Calculated properties

formula, space group, system, theory, remark, surface energy [J/m2]
O3VY, No. 62, (100) surface plane, r²SCAN+U, -, 1.52
AsCdP, No. 24, (112) surface plane, r2SCAN, -, 0.56
Mg2Mn3O8, P63mc, (0001) surface, r2SCAN, may be polar, 1.09
AuGa2Tm, No. 63, (041) surface plane, r2SCAN, -, 1.14